compound	space group	theory	remark	energy of formation [eV/atom]
rhombohedral GaAl₄P₄Bi	R3m, #160	GGA-PBEsol	-	-0.33
Mg2Zn2S3Te	Pmmm	PET-OMat-S (machine-learned potential)	-	-0.79
Pt10InPb	Pmmm	LDA	doubtful: it includes the strain energy of another functional's geometry	-0.09
orthorhombic Sr₄AuCu₃	Pmm2, #25	r²SCAN	-	-0.24